α-tin, sheared by +4.5% between the [110] and [001] axes / PBEsol / density of states within about 0.2 eV of the Fermi energy: 0.081 states/eV per atom / ΔE vs. the undeformed cell: 5.321 meV/atom / shear stress component: 1.173 GPa
Al2B4N3P3 (space group C222, #21) / LDA / ΔE_f: -0.55 eV/atom
PtIn2 (space group Fm-3m, #225), uniaxial [110] strain of +2.25%, laterally clamped / MACE-MPA-0 (machine-learned potential) (remark: without LO-TO splitting) / highest optical phonon frequency at Γ: 126 cm^-1
magnesium metastannate (space group Pnma, #62) / PBEsol / volume: 11.0 Å^3/atom
Pb6Se3TeS2 (space group C2/m) / HSE06 / calculated E_g (direct): 0.624 eV
Li2Ag2SeTe (space group P-6m2, #187) / N12 / frequency of the lowest Γ-point optical mode (negative values denote imaginary frequencies): -65.27 cm^-1
Ba3SrO4 (space group Pm-3m, #221), sheared by +3% between the [110] and [001] axes / ωB97X / calculated E_g (direct): 8.370 eV
TiNiCuAl (space group F-43m, #216) / PBEsol / ΔE_f: -0.50 eV/atom
Ba3Ti2S6 (space group I4/mmm), -0.5% biaxial strain in the (001) plane / PBEsol / volume: 24.4 Å^3/atom
YInNb2O8 (space group P2, #3) / DD-r2SCANH / calculated E_gap: 5.45 eV
Mg5S4Te (space group I-4m2, #119) / PBEsol / volume: 24.4 Å^3/atom
Mg3Hf4Zr2 (space group P-1, #2), pressurized to 1 GPa / r2SCAN / volume: 22.6 Å^3/atom